First-principles data

We ran optB88-vdW//rev-vdW-DF2 on MoOF₄ adsorbed on Mo(110) with an Si precoverage of 10.7 nm⁻² (1.12 nm² of surface per periodic cell) (remark: the same calculation in rev-vdW-DF2 missed its lab check on clean surfaces; it may split as it lands; it binds differently on the clean surface) and found that its shift in adsorption energy vs. the clean surface (positive if weaker) is 2.74 eV.